Computed values

compound  symmetry  method  result
hexagonal Ti₄InC₂S  P-6m2, hexagonal  DFT-r2SCAN  ε_2^inter(3 eV) 12; ε_2^inter(5 eV) 11
orthorhombic ScHfCu₂Al₄  Amm2, orthorhombic  DFT-r2SCAN  ε_2^inter(0.5 eV) 47; ε_2^inter(0.75 eV) 37; ε_2^inter(1 eV) 33; ε_2^inter(1.25 eV) 28; ε_2^inter(1.5 eV) 28; ε_2^inter(2 eV) 21
rhombohedral Ba₂SrPt₉  R-3m, rhombohedral  DFT-r2SCAN  ε_2^inter(0.5 eV) 50; ε_2^inter(0.75 eV) 34; ε_2^inter(1 eV) 40; ε_2^inter(1.25 eV) 34; ε_2^inter(1.5 eV) 34; ε_2^inter(2 eV) 23
Sc4SnBiTe2  P2/m  r2SCAN+rVV10  ε_2^inter(0.5 eV) 4.9; ε_2^inter(0.75 eV) 8.9; ε_2^inter(1 eV) 11; ε_2^inter(1.25 eV) 12; ε_2^inter(1.5 eV) 14; ε_2^inter(2 eV) 13
cubic Rh₂AgSn  Fm-3m, cubic  DFT-r2SCAN  ε_2^inter(0.5 eV) 16; ε_2^inter(0.75 eV) 21; ε_2^inter(1 eV) 28; ε_2^inter(1.25 eV) 29; ε_2^inter(1.5 eV) 26; ε_2^inter(2 eV) 17
tetragonal HfPd₂Zn  I4/mmm, tetragonal  DFT-r2SCAN  ε_2^inter(0.5 eV) 41; ε_2^inter(0.75 eV) 34; ε_2^inter(1 eV) 29; ε_2^inter(1.25 eV) 29; ε_2^inter(1.5 eV) 26; ε_2^inter(2 eV) 22
cubic BaPtAs  -  r2SCAN+rVV10  ε_2^inter(0.5 eV) 45; ε_2^inter(0.75 eV) 39; ε_2^inter(1 eV) 15; ε_2^inter(1.25 eV) 10; ε_2^inter(1.5 eV) 10; ε_2^inter(2 eV) 12
monoclinic HfGa₂Al₆  C2/m, monoclinic  DFT-r2SCAN  ε_2^inter(0.5 eV) 109; ε_2^inter(0.75 eV) 83; ε_2^inter(1 eV) 73; ε_2^inter(1.25 eV) 63; ε_2^inter(1.5 eV) 56; ε_2^inter(2 eV) 48
AgIn4F12  I4/mmm  DFT-r2SCAN  ε_2^inter(3 eV) 0.02; ε_2^inter(5 eV) 0.11
LaNiAl9  P63/mmc  DFT-r2SCAN  ε_2^inter(0.5 eV) 130; ε_2^inter(0.75 eV) 105; ε_2^inter(1 eV) 69; ε_2^inter(1.25 eV) 60; ε_2^inter(1.5 eV) 53; ε_2^inter(2 eV) 33
orthorhombic AgAu₃  Cmmm, orthorhombic  DFT-r2SCAN  ε_2^inter(3 eV) 7.4; ε_2^inter(5 eV) 4.4
monoclinic Ca₈ZnGa₂  C2/m, monoclinic  DFT-r2SCAN  ε_2^inter(0.5 eV) 50; ε_2^inter(0.75 eV) 49; ε_2^inter(1 eV) 31; ε_2^inter(1.25 eV) 25; ε_2^inter(1.5 eV) 22; ε_2^inter(2 eV) 12
tetragonal MgPdPt₁₄  P4/mmm, tetragonal  DFT-r2SCAN  ε_2^inter(3 eV) 11; ε_2^inter(5 eV) 4.7
Hf₃InC₂ MAX phase  -  DFT-r2SCAN  ε_2^inter(3 eV) 13; ε_2^inter(5 eV) 10
tetragonal MgGa  I4₁/a, tetragonal  DFT-r2SCAN  ε_2^inter(0.5 eV) 66; ε_2^inter(0.75 eV) 65; ε_2^inter(1 eV) 58; ε_2^inter(1.25 eV) 48; ε_2^inter(1.5 eV) 50; ε_2^inter(2 eV) 42
tetragonal IrPt  P4/nmm, tetragonal  DFT-r2SCAN  ε_2^inter(0.5 eV) 210; ε_2^inter(0.75 eV) 123; ε_2^inter(1 eV) 91; ε_2^inter(1.25 eV) 65; ε_2^inter(1.5 eV) 42; ε_2^inter(2 eV) 27